Computed values

formula	symmetry	case	functional	remark	result
ZrTiCu2Si4	P4mm	neutral Zr-site vacancy (V_Zr), 32-site supercell	r²SCAN	-	mean outward shift of the defect site's first shell of neighbours -0.038 Å; largest shift of a host atom 0.104 Å
Ba4ZnHgO6	Cc	-	r²SCAN	doubtful	hole mass (harmonic mean over directions) 2.984 m_e
Ag7AuAlGeSb	Cm	-	r²SCAN+rVV10	doubtful: it includes the strain energy of another functional's geometry	formation energy 0.0 eV per atom
Hf5In3	Cmmm	neutral Hf-site vacancy (V_Hf) (site 2 of 3), 32-site supercell	r²SCAN+SOC	-	density of states within about 0.4 eV of the Fermi level 0.809 states/eV per atom
Sc9Ga3O2	P-3m1	Ga-site Zn (Zn_Ga) (site 2 of 2), 1 of 6 replaced	r²SCAN+SOC	-	substitution energy 0.7 eV
RbAu2PSe4	I222	(100) surface, 12.8 Å film	HSE06	-	mean distance to the nearest neighbour 2.433 Å; distance between the film's outermost nuclei 12.75 Å; shortest distance between two atoms 2.225 Å
K2NiF4-type Ca2SiO4	I4/mmm	Mn substituting for Si, 1 in 5	AM05	-	net spin moment of the cell 3 μB; largest spin moment on one atom 2.537 μB
Ge3AsO4F3	R3	-	HSE06	-	theoretical band gap 5.1 eV